Calculated properties

1. tetragonal Y$_3$Sc$_2$Al$_2$N$_7$ (I4/mmm, No. 139): DFT-r2SCAN hole conductivity effective mass (directional harmonic mean) 0.378 mₑ
2. Ge6SiC (P3m1): PET-OMat-S (machine-learned potential) volume 20 Å³/atom